Simulation summary

With SG4, we obtain for BaSrTaNbO7 (space group P1) (remark: doubtful: it includes the strain energy of another functional's geometry) an energy of mixing from Sr2TaNbO7 and Ba2TaNbO7 in the Cm structure of 10.04 meV/atom.